r2SCAN+rVV10 run on As2 Mg2 P1 Sb1 Si2 (space group C2) finished: average electron effective mass = 0.30 m0
GGA-PBEsol run on Si1 Sr1 Zn1 (space group P63/mmc) finished: volume = 23.1 Å3/atom